DFT results

1. Tl3AsSe3 (R3m): rev-vdW-DF2 theoretical band gap 0.50 eV; vs experiment: band gap = 1.3 eV
2. Al11Ti5 (No. 99), uniaxial strain ∥ [110]: +3.6%: HSE06 hybrid DFT theoretical band gap 0.00 eV
3. Mo2Ta (No. 227): WC density of states within about 0.2 eV of the Fermi level 1.071 states/eV per atom
4. Zn5MgO6 (No. 21), +1.6% (010) biaxial strain: rigid-ion Morse (force field) volume 11.8 Å³/atom
5. NaIF6 (R-3m): GGA-PBEsol energy of formation -1.86 eV/atom
6. LiCa2AgP2 (P-6m2): r2SCAN meta-GGA lowest optical phonon at the zone centre (negative if imaginary) 49.62 cm⁻¹
7. C2H5PO2 (No. 1), under 4 GPa: HSE06+D3(BJ) theoretical band gap 6.27 eV
8. Li2SiSeO6 (No. 146), same cell size and shape as Li2SiTeO6: PET-OMat-S (machine-learned potential) bulk modulus 60 GPa
9. ordered Al0.5Ga0.5 (No. 166): MACE-MPA-0 (machine-learned potential) volume 17.3 Å³/atom
10. Be2Mg3Se2Te3 (R3m), -1% biaxial strain in the (0001) plane: SCAN+rVV10 mean electron mass 0.24 m_e
11. SnInCa (No. 194): SevenNet-0 (machine-learned potential) elastic constant C11 42.07 GPa, elastic constant C12 44.17 GPa, elastic constant C13 22.54 GPa, elastic constant C33 44.16 GPa, elastic constant C44 9.37 GPa
12. BiGd4SbN4 (No. 123): BEEF-vdW net moment 2.47 μB/atom